| compound | space group | system | functional | result |
|---|---|---|---|---|
| monoclinic Ge₂SiN₄ | Cc, #9 | uniaxial strain ∥ [010]: -1% | DFT-PBEsol | lowest zone-center optical phonon frequency (negative if imaginary) 161.8 cm^-1; relative permittivity εr (electronic contribution, averaged over directions) 5.389; orientationally averaged refractive index in the long-wavelength limit 2.321 |
| Zr3Si3N8 | Imm2 | - | MACE-MPA-0 (machine-learned potential) | volume per atom 12 Å³ per atom |
| trigonal Li₂SrCrO₄ | P3₁21, #152 | - | PBE+U | magnetization M 0.2 μB/atom |
| Ga2AlSb3 | Imm2 | - | DFT-PBE | volume per atom 30 Å³ per atom |